DFT results

ZnTe (F-43m), Pb on Zn's site by DD-RSH-CAM → r_min(Pb–Te), charge state q = -1 2.96 angstrom, Pb off-site displacement, q = -1 1.28 angstrom, r_min(Pb–Zn), charge state q = -2 2.69 angstrom, Pb off-site displacement, q = -2 1.47 angstrom
2H-MoTe2, lead at the molybdenum position by r2SCAN+rVV10 (remark: this charge state isn't settled) → r_min(Pb–Te), charge state q = +2 2.91 angstrom, Pb off-site displacement, q = +2 0.28 angstrom